First-principles data

According to r²SCAN+rVV10, C6H8CuIN2 (space group P21/c) has a first-order pressure coefficient of the electronic gap of -129 meV/GPa, a calculated ∂Eg/∂(ln V) of 1.52 eV, a calculated direct band gap deformation potential ∂Eg,dir/∂ln V of 0.93 eV and a bulk modulus of 11.8 GPa. According to r²SCAN+rVV10, PtCs4P2S8 (space group P-1) has a first-order pressure coefficient of the electronic gap of 22.6 meV/GPa, a calculated ∂Eg/∂(ln V) of -0.33 eV, a calculated direct band gap deformation potential ∂Eg,dir/∂ln V of -0.72 eV and a bulk modulus of 14.6 GPa. According to r²SCAN+rVV10, C13H18N2OS (space group Cc) has a first-order pressure coefficient of the electronic gap of 7.3 meV/GPa, a calculated ∂Eg/∂(ln V) of -0.08 eV, a calculated direct band gap deformation potential ∂Eg,dir/∂ln V of 0.03 eV and a bulk modulus of 11.6 GPa. According to r2SCAN, Na2CuV2O4F6·2H2O (space group P2_1/c) has a first-order pressure coefficient of the electronic gap of -10.8 meV/GPa, a calculated ∂Eg/∂(ln V) of 0.51 eV, a calculated direct band gap deformation potential ∂Eg,dir/∂ln V of 0.39 eV, a relative change in magnetic moment per unit volumetric strain, (dM/M)/(dV/V) of -0.11 and a bulk modulus of 46.8 GPa. At the r2SCAN level, Ra2B2O5 (space group P-1) shows a first-order pressure coefficient of the electronic gap of 138 meV/GPa, a calculated ∂Eg/∂(ln V) of -5.45 eV, a calculated direct band gap deformation potential ∂Eg,dir/∂ln V of -5.29 eV and a bulk modulus of 39.5 GPa. According to r2SCAN, VMgTeO6 (space group P-31c) has a first-order pressure coefficient of the electronic gap of -7.3 meV/GPa, a calculated ∂Eg/∂(ln V) of 0.87 eV, a calculated direct band gap deformation potential ∂Eg,dir/∂ln V of 1.00 eV, a relative change in magnetic moment per unit volumetric strain, (dM/M)/(dV/V) of 0.21 and a bulk modulus of 119 GPa. According to r2SCAN, GaMnCuS4 (space group P4_122) has a first-order pressure coefficient of the electronic gap of 21.4 meV/GPa, a calculated ∂Eg/∂(ln V) of -1.97 eV, a calculated direct band gap deformation potential ∂Eg,dir/∂ln V of -1.54 eV, a relative change in magnetic moment per unit volumetric strain, (dM/M)/(dV/V) of 0.98 and a bulk modulus of 91.7 GPa. At the r²SCAN+U level, MgMnP2O7 (space group P-1) shows a first-order pressure coefficient of the electronic gap of 4.2 meV/GPa, a calculated ∂Eg/∂(ln V) of -0.50 eV, a calculated direct band gap deformation potential ∂Eg,dir/∂ln V of -0.47 eV, a relative change in magnetic moment per unit volumetric strain, (dM/M)/(dV/V) of 0.01 and a bulk modulus of 120 GPa. According to r2SCAN, lanthanum indium oxide (space group R-3c) has a first-order pressure coefficient of the electronic gap of 43.4 meV/GPa, a calculated ∂Eg/∂(ln V) of -6.54 eV, a calculated direct band gap deformation potential ∂Eg,dir/∂ln V of -6.54 eV and a bulk modulus of 151 GPa. At the r²SCAN+U level, NiMn2Ti3P6O24 (space group R3) shows a first-order pressure coefficient of the electronic gap of -25.7 meV/GPa, a calculated ∂Eg/∂(ln V) of 3.36 eV, a calculated direct band gap deformation potential ∂Eg,dir/∂ln V of 3.38 eV, a relative change in magnetic moment per unit volumetric strain, (dM/M)/(dV/V) of 0.00 and a bulk modulus of 131 GPa. At the r²SCAN+U level, TiCoF6 (space group C2/m) shows a first-order pressure coefficient of the electronic gap of -19.5 meV/GPa, a calculated ∂Eg/∂(ln V) of 0.49 eV, a calculated direct band gap deformation potential ∂Eg,dir/∂ln V of 0.97 eV, a relative change in magnetic moment per unit volumetric strain, (dM/M)/(dV/V) of -0.01 and a bulk modulus of 24.9 GPa. At the r²SCAN+rVV10 level, BeHg3Se4 (space group I-42m) shows a first-order pressure coefficient of the electronic gap of 38.3 meV/GPa, a calculated ∂Eg/∂(ln V) of -2.28 eV, a calculated direct band gap deformation potential ∂Eg,dir/∂ln V of -2.28 eV and a bulk modulus of 59.5 GPa.